Formula  System  Functional  Remark  Result
gaseous SnF4  -  ωB97X-D3(BJ)  -  dipole moment 0.01 D
gaseous Ti2(hmds)2(C3H9NSi)2(NMe2)2 (C3H9NSi has SMILES C[Si](C)(C)[N-2])  from the crystal with space group C2/c, 2 formula units per primitive cell  rev-vdW-DF2  -  dipole moment 0.00 D; d_avg(Ti–N) 1.939 Å; mean bridged Ti···Ti interatomic distance 2.829 Å
gaseous WCl4F2  -  ωB97X-D3(BJ)  -  dipole moment 0.01 D
gaseous Y(C13H28N3)3 (C13H28N3 has SMILES CC(C)N=C([N-]C(C)C)N(C(C)C)C(C)C)  from the crystal with space group P21/c, 4 formula units per primitive cell, hypothetical packing copied from the Ce analogue  rev-vdW-DF2  -  dipole moment 0.85 D; d_avg(Y–N) 2.382 Å
gaseous Re(N(CH3)2)F5  -  ωB97X-D3(BJ)  -  dipole moment 6.98 D
gaseous Co(CH3CH(CH3)O)Cl  -  ωB97X-D3(BJ)  -  dipole moment 2.95 D
gaseous VCpF  name: (cyclopentadienyl)fluorovanadium  ωB97M-V without VV10//ωB97X-D3(BJ)  -  dipole moment 2.75 D
gaseous SiH2IOCH(CH3)2  -  ωB97X-D3(BJ)  -  dipole moment 1.87 D
gaseous SiBr2Cl2  -  ωB97X-D3(BJ)  -  dipole moment 0.11 D
gaseous Zr(NH2)Cl3  -  ωB97X-D3(BJ)  -  dipole moment 2.92 D
gaseous Nb(SiMe3)F4  name: tetrafluoro(trimethylsilyl)niobium  ωB97M-V without VV10//ωB97X-D3(BJ)  -  dipole moment 2.33 D
gaseous C7H21B3ClN5 (SMILES CN(C)B1N(C)B(Cl)N(C)B(N(C)C)N1C)  from the crystal with space group P21/c, 4 formula units per primitive cell  rev-vdW-DF2  -  dipole moment 2.61 D; d_avg(B–Cl) 1.801 Å; d_avg(B–N) 1.446 Å
gaseous Sn(C12H28NP2SeTe)2 (C12H28NP2SeTe has SMILES CC(C)P(=[Se])(N=P([Te-])(C(C)C)C(C)C)C(C)C)  from the crystal with space group P21/c, 4 formula units per primitive cell  rev-vdW-DF2  -  dipole moment 2.40 D; d_avg(Sn–Se) 2.988 Å; d_avg(Sn–Te) 2.936 Å
gaseous MoH(cyclo[NSiH2NHSiH2])Cp2  -  ωB97X-D3(BJ)  -  dipole moment 3.28 D
gaseous Re(HCOO)F5  -  ωB97X-D3(BJ)  -  dipole moment 4.72 D
gaseous Ti(OH)3I  -  ωB97X-D3(BJ)  -  dipole moment 3.49 D
gaseous MoH(OH)Br4  -  ωB97X-D3(BJ)  a species has a lower, rearranged form  dipole moment 0.10 D